Calculated properties

## Nb2TaHfN4 (space group #156), (11-20) surface, 4.5 Å thick layer
r²SCAN results
remark: doubtful: it includes the strain energy of another functional's geometry
surface energy: 2.60 J/m2

## Fe3Ni2 (space group I4/mmm), (110) surface, 5.3 Å film
GGA-PBEsol results
surface energy: 3.13 J/m2

## Ta3Ge5Si (space group #5), (001) surface, 6.7 Å thick layer
GGA-PBEsol results
surface energy: 2.02 J/m2

## ordered NbAs0.5P0.5 (space group #25), (100) surface, 15.2 Å thick layer
optB88-vdW results
remark: doubtful: it includes the strain energy of another functional's geometry
surface energy: 2.41 J/m2

## W2MoGe2Si4 (space group Fmm2), (100) surface, 6.9 Å film
PET-OMAD-S (machine-learned potential) results
surface energy: 2.04 J/m2

## lanthanum nickel carbide (space group #38), (010) surface, 4.6 Å thick layer
MACE-MPA-0 (machine-learned potential) results
surface energy: 1.49 J/m2

## ordered Mg0.5Zn0.5O (space group #65), (010) surface, 15.4 Å thick layer
MACE-MPA-0 (machine-learned potential) results
surface energy: 2.90 J/m2

## half-Heusler MnNiSb, (110) surface, 6.2 Å thick layer
GGA-PBEsol results
surface energy: 1.44 J/m2

## ordered Ga0.5Al0.5N (space group #156), (11-20) surface, 6.3 Å thick layer
GGA-PBE results
surface energy: 1.88 J/m2

## L12 cerium trialuminide, (111) surface, 14.9 Å thick layer
GGA-PBEsol results
surface energy: 1.31 J/m2

## face-centered cubic ruthenium, (111) surface, 4.4 Å thick layer
r²SCAN results
remark: doubtful: it includes the strain energy of another functional's geometry
surface energy: 2.40 J/m2

## ordered Sc0.5Ga0.5N (space group #156), (11-20) surface, 10.2 Å thick layer
vdW-DF-C09 results
remark: doubtful: it includes the strain energy of another functional's geometry
surface energy: 1.64 J/m2